With SevenNet-l3i5 (machine-learned potential), we obtain for a neutral aluminum vacancy defect (next to 9 Al and 5 Ru) in Ru2Al3 in I4/mmm, #139 (45-atom cell, Ru-rich growth conditions) a formation energy of 1.11 eV.
Calculations on a neutral hydrogen interstitial defect in α-hafnium (pure-element reservoirs, 36-atom supercell) with SevenNet-0 (machine-learned potential) yield a formation energy of -0.64 eV.
Calculations on a neutral gallium vacancy defect (site 1 of 3) in ordered Ga1.5Al0.5O3 in Cm, #8 (pure-element reservoirs, 30-atom supercell) with WC (remark: doubtful: it includes the strain energy of another functional's geometry) yield a formation energy of 9.70 eV.
With SevenNet-l3i5 (machine-learned potential), we obtain for a neutral C interstitial in α-MoSi2 in I4/mmm (27-atom cell, Si-rich) a formation energy of 2.57 eV.
With DFT-PBEsol, we obtain for a neutral nitrogen vacancy defect (next to 3 Si) in HfSi5N8 in I-4, #82 (pure-element reservoirs, 28-atom supercell) (remark: doubtful) a formation energy of 4.94 eV.
Calculations on a neutral O interstitial in Ga2Al3Sb5 in R3m (30-atom cell, from the pure elements) with PBE+D3(BJ) (remark: doubtful: it includes the strain energy of another functional's geometry) yield a formation energy of -2.50 eV.
With MACE-MPA-0+D3(BJ) (machine-learned potential), we obtain for a neutral Ga vacancy (site 2 of 2) in InGa2Al3N6 in Cm (36-atom cell, from the pure elements) a formation energy of 6.93 eV.
Calculations on a neutral Se vacancy (site 1 of 3) in Nb2Se3Te in P3m1 (under +1% of biaxial strain in the (0001) plane, 24-atom cell, from the pure elements) with PET-OMAD-S (machine-learned potential) (remark: doubtful: it includes the strain energy of another functional's geometry) yield a formation energy of 2.88 eV.
With DFT-PBEsol, we obtain for a neutral Al vacancy in Al2Ni in P-3m1 (27-atom cell, Ni-rich) a formation energy of 1.36 eV.
With DFT-PBE, we obtain for a neutral zirconium-on-nickel antisite defect (16-fold site) in ZrNi5 in F-43m, #216 (24-atom cell, Zr-rich growth conditions) a formation energy of -1.58 eV.
With MACE-MPA-0 (machine-learned potential), we obtain for a neutral oxygen vacancy defect (next to 2 Ge and 1 Sn) in ordered Sn0.25Ge0.5Si0.25O2 in Cmmm, #65 (pure-element reservoirs, 24-atom supercell) a formation energy of 3.91 eV.
Calculations on a neutral hafnium vacancy defect in ordered Hf0.25Zr0.5Ti0.25Si in Pm, #6 (pure-element reservoirs, 32-atom supercell) with DFT-PBE yield a formation energy of 3.50 eV.